NiPd6InTe in I4/mmm by GGA-PBEsol → density 11.05 g/cm^3, signed distance to the hull of all other phases (positive above) 45 meV/atom, DOS at EF 0.74 per eV per atom
Y2Zn2Se5 in C2221 by r2SCAN+rVV10 → magnetic moment per atom 0.00 μB per atom